Simulation summary

According to optB88-vdW, MnAu [P4/mmm] has a total magnetic moment per atom of 0.00 Bohr magnetons per atom. According to optB86b-vdW, TiAg [Pm-3m] has a total magnetic moment per atom of 0.49 Bohr magnetons per atom. According to optB88-vdW+SOC, Al2 Ga1 Mn6 Si3 [#71] has a total magnetic moment per atom of 0.96 Bohr magnetons per atom. According to SOGGA11, PtNi3 [R-3m] has a total magnetic moment per atom of 0.59 Bohr magnetons per atom. Experimentally, Ni0.75Pt0.25 (alloy) has a saturation moment per atom of 0.44 μB.